With HSE06 hybrid DFT, we obtain for the (001) facet of β-AlLiH₄ (slab thickness = 7.8 Å) a calculated band gap of 5.5 eV.
With DFT (PBEsol), we obtain for In2AlAs3 [C2221] a longitudinal speed of sound in a polycrystal of 4.469 km/s, a transverse speed of sound in a polycrystal of 2.450 km/s and an elastic Debye temperature of 273.8 K.
With PBEsol+D3, we obtain for Ag₂S₃ [Fdd2, No. 43] a calculated smallest direct gap of 0.799 eV.
With DFT-LDA, we obtain for Li_Ga (site 1 of 5) in Ga₅In₄Zn [P1, No. 1] (1 in every 15 substituted) a density of states within about 0.4 eV of the Fermi level of 0.397 states/eV per atom.
With DFT (PBEsol), we obtain for MoWGe₂Si₂ [Amm2, No. 38] an energy of formation of -0.3 eV per atom.
With r2SCAN meta-GGA, we obtain for Ta_In in InP (1 in every 16 substituted) a calculated widest gap near the Fermi level of 0.868 eV and a calculated gap between filled and empty levels of 0.286 eV. Experiment gives undoped InP (sphalerite, F-43m) a band gap of 1.35 eV (at Γ).
Calculations on the (100) facet of NiRhSrSb₂ [P4/nmm, No. 129] (slab thickness = 4.5 Å) with r2SCAN meta-GGA yield a surface energy of 0.8 J/m².
Calculations on the (112̄0) facet of Sn₂PbSe₂Te [P3m1, No. 156] (slab thickness = 8.6 Å) with HSE06 hybrid DFT yield an ionization potential of 4.9 eV.
Calculations on Sb substituting for Sn in Cs2SnHgBr6 [Fm-3m] (1 in 4) with r2SCAN meta-GGA yield a lattice constant a of 11.41 Å and a mean distance from the doped site to its 6 nearest neighbours of 2.787 Å.
With r2SCAN meta-GGA, we obtain for Mo₂W₄Nb [Fmm2, No. 42] a volume of 16 Å³ per atom.
Calculations on a neutral P-on-Mn antisite in MnNi5P [P4/mmm] (28-atom cell, from the pure elements) with MACE-MPA-0 (machine-learned potential) yield a defect formation energy of -0.4 eV.
With HSE06 hybrid DFT, we obtain for the (110) facet of AgAuCaSr [F4̄3m, No. 216] (slab thickness = 5.2 Å) (remark: doubtful) a density of states within about 0.2 eV of the Fermi level of 0.577 states/eV per atom.
Calculations on In₂Ag₃Au₃ [P3m1, No. 156] with r2SCAN meta-GGA yield a calculated band gap of 0.0 eV.
Calculations on As_Te× (6-fold site) in a sheet of As₂Te₃ (35-atom supercell, As-rich conditions) with MACE-MPA-0 (machine-learned potential) yield a defect formation energy of 0.7 eV.
With HSE06 hybrid DFT, we obtain for the (100) facet of NbScO₄ [C2/m, No. 12] (slab thickness = 12.3 Å) a surface energy of 1.1 J/m².
Calculations on LaTlInBiSe4 [P2/m] with PET-OMat-S (machine-learned potential) yield a bulk modulus of 34 GPa.
Calculations on Ti_Mg× in Fe₄TiMg [F4̄3m, No. 216] (24-atom simulation cell) with DFT (PBEsol) (remark: doubtful) yield a density of states within about 0.4 eV of the Fermi level of 0.868 states/eV per atom, a spin polarisation near the Fermi level of 2.34 %, a net spin moment of the cell of 20.81 μB and a largest spin moment on one atom of 1.595 μB.
Calculations on AlGa₃N₃As [Pm, No. 6] with HSE12s yield a density of states within about 0.4 eV of the Fermi level of 0.028 states/eV per atom.
With r2SCAN meta-GGA, we obtain for the (001) surface of Pd2Au2Ag3 [C2/m] (12.5 Å film) a work function of 4.3 eV.
Calculations on Ga_Mg (site 1 of 2) in beta-MoMgO₄ (1 in every 8 substituted) with optB86b-vdW yield a net spin moment of the cell of 0.988 μB and a largest spin moment on one atom of 0.144 μB.
Calculations on the (110) surface of BaCd2 [Imma] (8.8 Å film) with DFT (PBEsol) yield a work function of 2.9 eV.
With PBEsol+DMFT, we obtain for V2MoGe6 [C222] a largest lasting moment of a d shell in the paramagnet of 0.316 μB, a largest instantaneous moment of a d shell of 1.903 μB and a mass enhancement of the quasiparticles of 1.278.
With r2SCAN+rVV10, we obtain for the (100) facet of Ag₂KPSe₄ [I4̄2m, No. 121] (slab thickness = 6.8 Å) an electron affinity of 3.4 eV.
With MACE-MPA-0 (machine-learned potential), we obtain for V substituting for Zr in ZrTiZnGa [I-4m2] (1 in 8) a substitution energy of 0.7 eV.